Calculated properties

Formula & Case & Functional & Remark & Length of the newly formed Cl-Ga bond in the product [Å] \\
\hline
fluorinated β-Ga2O3(010), with 11.6 F per nm² & ligand transfer F* + AlCl3 → Cl* + AlFCl2, which hands Cl to a top Ga atom (originally bonded to 3 F and 2 O), 1.37 nm² cell & r2SCAN+rVV10 & the surface is metastable, as it has a lower form & 2.35 \\